Si–O bond cleavage in Si(OSiH3)(OH)2-OSiH3 (a cluster model of SiO2) by HF in aqueous solution, no further explicit waters, etchant at 1 mol/L, an alternative to the lowest path found, associative path
functional: DLPNO-CCSD(T)/CBS//B3LYP-D4 plus ωB97M-V/SMD solvation
remark: this method missed its lab check
free energy of activation ΔG_act (25 °C, max. rise from reactants or any prior minimum): 110.8 kJ mol⁻¹

clean W(110) surface, Si atom (in C5H16NSi2; bonded to N and 2 C, and to 2 W of the surface) of reacted SiMe3(NHSiMe3) (split into C5H16NSi2 (on W) and CH3 (on W)), surface coverage 0.88 nm⁻²
functional: RPBE ΔSCF on r²SCAN+rVV10 geometries
remark: not checked against measurements; other products may be lower
core-level Si 2p3/2 binding-energy shift (relative to Si bonded to N and 3 C in gaseous SiMe3(NHSiMe3), after adding the adsorbate-free surface's work function): -0.85 eV

Si(111), with one H on each top Si atom, then modified (added H: 6.9 per nm²), recoil ejection of SiH3 from the surface, 1.15 nm² cell, 0 K, initial velocity along the outward normal given to the whole SiH3 unit, which is anchored by 1 Si-Si bond and whose Si sits 0.68 Å below the top atom
functional: r2SCAN
remark: Bader's method divides the host's own bonds unreliably
QTAIM charge of the kicked Si atom prior to the kick: 1.91 e
pre-recoil average Bader net charge of the silicon atoms bonded to it: -0.01 e

MgO in Fm-3m, P on Mg's site, charge +1, no free-carrier scattering, 1e20 defects/cm³
functional: PBEsol (partly with r²SCAN force constants) + T-matrix and Boltzmann transport
remark: the same calculation in r2SCAN missed its lab check on dopants that give free carriers; the defect's scattering is probably a little low
phonon heat conductivity at a temperature of 200 K: 61.1 W/(m·K)
phonon heat conductivity at a temperature of 400 K: 31.3 W/(m·K)
phonon heat conductivity at a temperature of 600 K: 20.8 W/(m·K)